Within rev-vdW-DF2 + harmonic transition-state theory, inward diffusion of B at the stepped Ru(10-15) surface (1.0 B atoms/nm², from its most stable site on the surface to that up to 2.15 Å deep) (remark: not checked against measurements; the highest saddle may be that of a move along the surface; the saddle leads to a state with a displaced host atom) is found to have a base-10 logarithm of the rate constant in s⁻¹ at 200 °C of -6.0, a base-10 logarithm of the rate constant in s⁻¹ at 300 °C of -2.7 and a base-10 logarithm of the rate constant in s⁻¹ at 400 °C of -0.3.
Within RPBE + harmonic transition-state theory on rescaled rev-vdW-DF2 geometries and vibrations, phosphorus in-diffusion at Mo(111) (phosphorus at 1.9 atoms/nm², surface-to-subsurface, from the lowest-energy surface site to the lowest-energy site 2.15–4.3 Å deep) (remark: not checked against measurements; run without spin, though it may be magnetic; the saddle leads to a state with a displaced host atom) is found to have a base-10 logarithm of the rate constant in s⁻¹ at 200 °C of -47.5, a base-10 logarithm of the rate constant in s⁻¹ at 300 °C of -37.2 and a base-10 logarithm of the rate constant in s⁻¹ at 400 °C of -29.9.
The reaction Si-O + HBr → Si-Br + H-O of one molecule with one Si-O bond in amorphous silicon oxyfluoride (SiOF) whose F atomic fraction is 7% (represented by Si36F8O68) (at one Si–O bond (1.62 Å) chosen for its low-lying transition state, where the attacked Si has 1 F and 3 O neighbors and the leaving O has 2 Si neighbors and a bond angle of 133°) was studied in transition-state theory on r2SCAN+rVV10 (remark: not checked against measurements; the glass is a bond-switching model; may be several orders of magnitude too high; rough, as the saddle's unstable mode wasn't resolved; no tunnelling or back reaction), where its intrinsic rate constant at 25 °C with the molecule in place at the bond (log10 of the value in s⁻¹) equals -12.5 and its log10 per-bond rate (s⁻¹, equilibrated with 1 bar of gas, 25 °C) equals -13.0.
The reaction B-N + H2S → B-SH + H-N of one molecule with one B-N bond in amorphous sp²-bonded BN (at one 1.48 Å bond picked for a low transition state and for a low product, with the attacked B bonded to 3 N, and the leaving N to 3 B at angles of 102° and 143° to the bond) was studied in transition-state theory on r2SCAN+rVV10 (remark: not checked against measurements; the glass is a bond-switching model; may be several orders of magnitude too high; the highest of 2 saddles; no tunnelling or back reaction), where its intrinsic rate constant at 25 °C with the molecule in place at the bond (log10 of the value in s⁻¹) equals 1.0 and its log10 per-bond rate (s⁻¹, equilibrated with 1 bar of gas, 25 °C) equals 0.9.
Within transition-state theory on r2SCAN+rVV10, the reaction S-S + H2O → S-OH + H-S of one molecule with one S-S bond in amorphous phase of GeS2 (at one 2.05 Å bond picked for a low product, with the attacked S bonded to 2 S, and the leaving S to 1 S and 1 Ge at an angle of 98° to the bond) (remark: not checked against measurements; a learned potential made the glass; may be several orders of magnitude too high; no tunnelling or back reaction) is found to have an intrinsic rate constant at 25 °C with the molecule in place at the bond (log10 of the value in s⁻¹) of -25.7 and a log10 per-bond rate (s⁻¹, equilibrated with 1 bar of gas, 25 °C) of -26.1.
the gas-phase reaction CH2CHNCCH2 → CH2CNH + C2H2 was studied in transition-state theory on PBE0-D3(BJ) with Lindemann falloff (remark: the same calculation in ωB97M-V missed its lab check on main-group rates), where its lg(k/s⁻¹) at 300 °C in 100 Pa of N2 equals -18.4.
near-surface diffusion of N deeper into Al/Ir-terminated IrAl(110) (initial state: most stable subsurface site down to 2.15 Å, final state: most stable site 2.15–4.3 Å deep, moving atom: the most weakly adsorbed of 3 N per cell (5.9 nm⁻²), others remain adsorbed) was studied in r2SCAN+rVV10 + harmonic transition-state theory on rescaled rev-vdW-DF2 geometries and vibrations (remark: not checked against measurements; the layer reconstructs the surface, and other reconstructions may be lower), where its base-10 logarithm of the rate constant in s⁻¹ at 200 °C equals -14.9, its base-10 logarithm of the rate constant in s⁻¹ at 300 °C equals -10.0 and its base-10 logarithm of the rate constant in s⁻¹ at 400 °C equals -6.7.
S out-diffusion at the Si-terminated C54-TiSi2(111) surface (a < b < c setting, S coverage 1.5 nm⁻², outward, lowest-energy site ≤ 2.15 Å deep → lowest-energy surface site) was studied in rev-vdW-DF2 + harmonic transition-state theory (remark: not checked against measurements; the clean surface is partly reconstructed; a host atom moved far off its site; metastable, as a structure with a displaced host atom lies lower; the saddle leads to a state with a displaced host atom), where its base-10 logarithm of the rate constant in s⁻¹ at 200 °C equals 8.8, its base-10 logarithm of the rate constant in s⁻¹ at 300 °C equals 9.5 and its base-10 logarithm of the rate constant in s⁻¹ at 400 °C equals 10.0.
Within transition-state theory on r2SCAN+rVV10, the reaction Si-C + H2S → Si-SH + H-C of one molecule with one Si-C bond in organosilicate glass (SiCOH) with 25% of the bridging O atoms replaced by CH2 (Si32C16O48H32 supercell) (scission of a representative 1.85 Å bond, with 2 O and 2 C around the attacked silicon and 2 H and 2 Si around the leaving carbon, whose other bonds lie 110°, 110° and 111° from it) (remark: not checked against measurements; the glass is a bond-switching model; may be several orders of magnitude too high; no tunnelling or back reaction) is found to have an intrinsic rate constant at 25 °C with the molecule in place at the bond (log10 of the value in s⁻¹) of -34.9 and a log10 per-bond rate (s⁻¹, equilibrated with 1 bar of gas, 25 °C) of -34.9.
Within transition-state theory on r2SCAN+rVV10, the reaction Si-O + NH3 → Si-NH2 + H-O of one molecule with one Si-O bond in densified amorphous SiO2 (at one 1.64 Å bond picked for a low transition state, with the attacked Si bonded to 4 O, and the leaving O to 2 Si at an angle of 122° to the bond) (remark: not checked against measurements; the glass is a bond-switching model; may be several orders of magnitude too high; no tunnelling or back reaction) is found to have an intrinsic rate constant at 25 °C with the molecule in place at the bond (log10 of the value in s⁻¹) of -0.8 and a log10 per-bond rate (s⁻¹, equilibrated with 1 bar of gas, 25 °C) of -4.0.
Within rev-vdW-DF2 + harmonic transition-state theory, migration of the O atom from a deeper site toward the Si-terminated (011) surface of PtSi (cell axes b < a < c, 1.3 O per nm², starting at the favoured site 2.37–4.73 Å deep and ending at the favoured site ≤ 2.37 Å deep) (remark: not checked against measurements) is found to have a base-10 logarithm of the rate constant in s⁻¹ at 200 °C of 6.0, a base-10 logarithm of the rate constant in s⁻¹ at 300 °C of 7.2 and a base-10 logarithm of the rate constant in s⁻¹ at 400 °C of 8.1.
Within transition-state theory on r2SCAN+rVV10, the reaction Si-N + HBr → Si-Br + H-N of one molecule with one Si-N bond in silicon-rich amorphous SiN:H network in which H makes up 13% of the atoms (Si52N56H16 cell) (a single 1.75 Å bond taken as typical, Si under attack has 1 Si–H and 3 Si–N bonds, leaving N bridges 3 Si with angles of 108° and 133° to the attacked bond) (remark: not checked against measurements; the glass is a bond-switching model; may be several orders of magnitude too high; the highest of 2 saddles; no tunnelling or back reaction) is found to have an intrinsic rate constant at 25 °C with the molecule in place at the bond (log10 of the value in s⁻¹) of 5.6 and a log10 per-bond rate (s⁻¹, equilibrated with 1 bar of gas, 25 °C) of -33.4.
upward diffusion of subsurface fluorine at the Co/Si-terminated (100) facet of CoSi (least strongly bound atom of the F adlayer (5.1 nm⁻², 4 per cell), from its lowest-energy site within 2.15 Å below the surface to its lowest-energy adsorption site, other adatoms remaining on the surface) was studied in rev-vdW-DF2 + harmonic transition-state theory (remark: not checked against measurements; the saddle leads to a state with another adatom moved), where its base-10 logarithm of the rate constant in s⁻¹ at 200 °C equals 12.3, its base-10 logarithm of the rate constant in s⁻¹ at 300 °C equals 12.4 and its base-10 logarithm of the rate constant in s⁻¹ at 400 °C equals 12.5.
Within RPBE + harmonic transition-state theory on rescaled rev-vdW-DF2 geometries and vibrations, near-surface diffusion of F deeper into Si/Ti-terminated Ti5Si3(0001) (initial state: most stable subsurface site down to 2.15 Å, final state: most stable site 2.15–4.3 Å deep, moving atom: the most weakly adsorbed of 5 F per cell (10.4 nm⁻²), others remain adsorbed) (remark: not checked against measurements) is found to have a base-10 logarithm of the rate constant in s⁻¹ at 200 °C of -2.2, a base-10 logarithm of the rate constant in s⁻¹ at 300 °C of 0.4 and a base-10 logarithm of the rate constant in s⁻¹ at 400 °C of 2.2.
Within transition-state theory on r2SCAN+rVV10, the reaction Si-O + H2 → Si-H + H-O of one molecule with one Si-O bond in amorphous Hf2Si2O5N2 (at one 1.59 Å bond picked as typical, with the attacked Si bonded to 2 O and 2 N, and the leaving O to 1 Si and 1 Hf at an angle of 171° to the bond) (remark: not checked against measurements; a learned potential made the glass; other bonds change too; the search is unsure in glasses with a metal; the attacked bond doesn't fully break; no tunnelling or back reaction) is found to have an intrinsic rate constant at 400 °C with the molecule in place at the bond (log10 of the value in s⁻¹) of -8.7, a log10 per-bond rate (s⁻¹, equilibrated with 1 bar of gas, 400 °C) of -11.8, an intrinsic rate constant at 900 °C with the molecule in place at the bond (log10 of the value in s⁻¹) of -0.3 and a log10 per-bond rate (s⁻¹, equilibrated with 1 bar of gas, 900 °C) of -3.9.
Within rev-vdW-DF2 + harmonic transition-state theory, inward N diffusion at stepped Ir(211) (initial state: most stable subsurface site down to 2.15 Å, final state: most stable site 2.15–4.3 Å deep, moving atom: the most weakly adsorbed of 4 N per cell (5.5 nm⁻²), others remain adsorbed) (remark: not checked against measurements) is found to have a base-10 logarithm of the rate constant in s⁻¹ at 200 °C of -13.3, a base-10 logarithm of the rate constant in s⁻¹ at 300 °C of -8.7 and a base-10 logarithm of the rate constant in s⁻¹ at 400 °C of -5.4.
The reaction Si-Si + HCl → Si-Cl + H-Si of one molecule with one Si-Si bond in a-SiOₓ (x = 1.75, Si40O70 model) (representative site, bond length 2.38 Å, first shell of attacked Si: 3 O + 1 Si, first shell of leaving Si: 3 O + 1 Si at 107°, 108°, 118° to the bond) was studied in transition-state theory on r2SCAN+rVV10 (remark: not checked against measurements; the glass is a bond-switching model; other bonds change too; may be several orders of magnitude too high; no tunnelling or back reaction), where its intrinsic rate constant at 25 °C with the molecule in place at the bond (log10 of the value in s⁻¹) equals -13.5 and its log10 per-bond rate (s⁻¹, equilibrated with 1 bar of gas, 25 °C) equals -19.5.
Within RPBE + harmonic transition-state theory on rescaled rev-vdW-DF2 geometries and vibrations, outward diffusion of O at the Al/Ru-terminated RuAl(110) surface (the most weakly bound atom of an adsorbed layer of 10.5 O atoms/nm² (8 per cell), with the others left on the surface, from its most stable site 2.15 to 4.3 Å deep to that up to 2.15 Å deep) (remark: not checked against measurements) is found to have a base-10 logarithm of the rate constant in s⁻¹ at 200 °C of 3.7, a base-10 logarithm of the rate constant in s⁻¹ at 300 °C of 5.3 and a base-10 logarithm of the rate constant in s⁻¹ at 400 °C of 6.4.
Within transition-state theory on r2SCAN+rVV10, the reaction Ge-Ge + HCl → Ge-Cl + H-Ge of one molecule with one Ge-Ge bond in amorphous GeSe (at one 2.6 Å bond picked for a low transition state, with the attacked Ge bonded to 3 Se and 1 Ge, and the leaving Ge to 2 Se and 1 Ge at angles of 92° and 93° to the bond) (remark: not checked against measurements; a learned potential made the glass; may be several orders of magnitude too high; the highest of 2 saddles; the attacked bond doesn't fully break; no tunnelling or back reaction) is found to have an intrinsic rate constant at 25 °C with the molecule in place at the bond (log10 of the value in s⁻¹) of 2.0 and a log10 per-bond rate (s⁻¹, equilibrated with 1 bar of gas, 25 °C) of -6.3.
Within r2SCAN+rVV10 + harmonic transition-state theory on rescaled rev-vdW-DF2 geometries and vibrations, upward diffusion of subsurface boron at the Si/Ti-terminated (210) facet of TiSi (axes b < c < a, 1.0 B atoms/nm², from its most stable site up to 2.15 Å deep to that on the surface) (remark: not checked against measurements; run without spin, though it may be magnetic; a host atom moved far off its site; the saddle leads to a state with a displaced host atom) is found to have a base-10 logarithm of the rate constant in s⁻¹ at 200 °C of -9.9, a base-10 logarithm of the rate constant in s⁻¹ at 300 °C of -5.9 and a base-10 logarithm of the rate constant in s⁻¹ at 400 °C of -3.1.
Within BEEF-vdW + harmonic transition-state theory on rescaled rev-vdW-DF2 geometries and vibrations, inward transport of atomic fluorine at the ScSi (010) facet terminated by scandium (c < a < b setting, F at 1.7 nm⁻², most stable surface site → most stable subsurface site ≤ 2.15 Å deep) (remark: not checked against measurements; the saddle leads to a state with a displaced host atom) is found to have a base-10 logarithm of the rate constant in s⁻¹ at 200 °C of -27.3, a base-10 logarithm of the rate constant in s⁻¹ at 300 °C of -20.4 and a base-10 logarithm of the rate constant in s⁻¹ at 400 °C of -15.5.
Within r2SCAN+rVV10 + harmonic transition-state theory on rescaled rev-vdW-DF2 geometries and vibrations, outward N diffusion at the (111) surface of ferromagnetic Ni (2.1 N atoms/nm², from the lowest-energy site at a depth of 2.15–4.3 Å to the lowest-energy site within 2.15 Å below the surface) (remark: the same calculation in rev-vdW-DF2 missed its lab check) is found to have a base-10 logarithm of the rate constant in s⁻¹ at 200 °C of -5.6, a base-10 logarithm of the rate constant in s⁻¹ at 300 °C of -2.3 and a base-10 logarithm of the rate constant in s⁻¹ at 400 °C of -0.1.
Within rev-vdW-DF2 + harmonic transition-state theory, inward diffusion of O at the TiN(100) surface (1.4 oxygen atoms nm⁻², surface to subsurface (depth ≤ 2.15 Å), most stable site in each region) (remark: not checked against measurements) is found to have a base-10 logarithm of the rate constant in s⁻¹ at 200 °C of -22.1, a base-10 logarithm of the rate constant in s⁻¹ at 300 °C of -16.0 and a base-10 logarithm of the rate constant in s⁻¹ at 400 °C of -11.8.
Within RPBE + harmonic transition-state theory on rescaled rev-vdW-DF2 geometries and vibrations, out-diffusion of oxygen at the (111) face of platinum (least strongly bound atom of the O adlayer (4.2 nm⁻², 2 per cell), from its lowest-energy site within 2.15 Å below the surface to its lowest-energy adsorption site, other adatoms remaining on the surface) (remark: not checked against measurements) is found to have a base-10 logarithm of the rate constant in s⁻¹ at 200 °C of 12.0, a base-10 logarithm of the rate constant in s⁻¹ at 300 °C of 12.2 and a base-10 logarithm of the rate constant in s⁻¹ at 400 °C of 12.3.
inward transport of atomic fluorine at the IrSi (011) facet terminated by silicon (lattice setting b < a < c, most weakly held atom of the F overlayer at 5.1 × 10¹⁴ atoms/cm² (4 per cell), the remaining atoms left on the surface, initial state the most stable site at depth ≤ 2.15 Å, final state the most stable site at depth 2.15–4.3 Å) was studied in rev-vdW-DF2 + harmonic transition-state theory (remark: not checked against measurements; a host atom moved far off its site; a whole plane shifted sideways, so it may depend on the slab's size), where its base-10 logarithm of the rate constant in s⁻¹ at 200 °C equals -4.6, its base-10 logarithm of the rate constant in s⁻¹ at 300 °C equals -1.7 and its base-10 logarithm of the rate constant in s⁻¹ at 400 °C equals 0.4.
inward diffusion of F at the N-terminated ε-TaN(10-11) surface (the most weakly bound atom of an adsorbed layer of 4.8 F atoms/nm² (4 per cell), with the others left on the surface, from its most stable site on the surface to that up to 2.15 Å deep) was studied in r2SCAN+rVV10 + harmonic transition-state theory on rescaled rev-vdW-DF2 geometries and vibrations (remark: not checked against measurements; the saddle leads to a state with a displaced host atom), where its base-10 logarithm of the rate constant in s⁻¹ at 200 °C equals -37.0, its base-10 logarithm of the rate constant in s⁻¹ at 300 °C equals -28.2 and its base-10 logarithm of the rate constant in s⁻¹ at 400 °C equals -22.1.
outward migration of hydrogen at the Rh(211) stepped surface (the weakest-bound atom of a 9.9 H atoms/nm² adlayer (7 per cell), others kept on the surface, from its most stable site 2.15–4.3 Å deep to its most stable site within 2.15 Å below the surface, tunnelling neglected) was studied in r2SCAN+rVV10 + harmonic transition-state theory on rescaled rev-vdW-DF2 geometries and vibrations (remark: not checked against measurements; the slab may have a lower magnetic state), where its base-10 logarithm of the rate constant in s⁻¹ at 200 °C equals 8.1, its base-10 logarithm of the rate constant in s⁻¹ at 300 °C equals 8.9 and its base-10 logarithm of the rate constant in s⁻¹ at 400 °C equals 9.5.
Within r2SCAN+rVV10 + harmonic transition-state theory on rescaled rev-vdW-DF2 geometries and vibrations, migration of the S atom from a deeper site toward the Si-terminated (021) surface of ZrSi2 (c < a < b axes, S loading 1.6 atoms/nm², from the preferred subsurface site (depth 0–2.58 Å) out to the preferred surface site) (remark: not checked against measurements; metastable, as a structure with a displaced host atom lies over 1 eV lower) is found to have a base-10 logarithm of the rate constant in s⁻¹ at 200 °C of 9.4, a base-10 logarithm of the rate constant in s⁻¹ at 300 °C of 10.0 and a base-10 logarithm of the rate constant in s⁻¹ at 400 °C of 10.5.
inward transport of atomic hydrogen at the NiAl (100) facet terminated by aluminum (H coverage 1.5 atoms/nm², from the most stable subsurface site up to 2.15 Å deep to the most stable site at 2.15–4.3 Å depth, tunneling neglected) was studied in BEEF-vdW + harmonic transition-state theory on rescaled rev-vdW-DF2 geometries and vibrations (remark: not checked against measurements), where its base-10 logarithm of the rate constant in s⁻¹ at 200 °C equals 8.8, its base-10 logarithm of the rate constant in s⁻¹ at 300 °C equals 9.5 and its base-10 logarithm of the rate constant in s⁻¹ at 400 °C equals 10.1.
The reaction La-O + H2 → La-H + H-O of one molecule with one La-O bond in amorphous phase of LaAlO3 (for one 2.4 Å bond chosen for a low-energy transition state, attacked La bonded to 7 O, leaving O bonded to 1 Al and 2 La at 102° and 125° to that bond) was studied in transition-state theory on r2SCAN+rVV10 (remark: not checked against measurements; a learned potential made the glass; may be several orders of magnitude too high; the search is unsure in glasses with a metal; rough, as the saddle's unstable mode wasn't resolved; no tunnelling or back reaction), where its intrinsic rate constant at 25 °C with the molecule in place at the bond (log10 of the value in s⁻¹) equals 11.3 and its log10 per-bond rate (s⁻¹, equilibrated with 1 bar of gas, 25 °C) equals -1.5.
Within transition-state theory on r2SCAN+rVV10, the reaction Si-O + H2 → Si-H + H-O of one molecule with one Si-O bond in amorphous phase of Zn2SiO4 (one 1.65 Å bond screened for low product energy, nearest neighbours 4 O for the attacked Si and 1 Si plus 2 Zn for the leaving O, whose remaining bonds lie 91° and 111° from this one) (remark: not checked against measurements; a learned potential made the glass; other bonds change too; the search is unsure in glasses with a metal; reducing the cations instead may be far more favourable; no tunnelling or back reaction) is found to have an intrinsic rate constant at 400 °C with the molecule in place at the bond (log10 of the value in s⁻¹) of -1.8, a log10 per-bond rate (s⁻¹, equilibrated with 1 bar of gas, 400 °C) of -9.3, an intrinsic rate constant at 900 °C with the molecule in place at the bond (log10 of the value in s⁻¹) of 4.0 and a log10 per-bond rate (s⁻¹, equilibrated with 1 bar of gas, 900 °C) of -2.6.
The reaction W-O + H2S → W-SH + H-O of one molecule with one W-O bond in amorphous phase of WO3 (one scissile bond of 1.94 Å selected for a low-lying transition state, with 5 O around the target W and 2 W around the leaving O, whose other bond is at 105° to it) was studied in transition-state theory on r2SCAN+rVV10 (remark: not checked against measurements; a learned potential made the glass; other bonds change too; its cells are open ones, with large voids; may be several orders of magnitude too high; the search is unsure in glasses with a metal; the attacked bond doesn't fully break; no tunnelling or back reaction), where its intrinsic rate constant at 25 °C with the molecule in place at the bond (log10 of the value in s⁻¹) equals 2.3.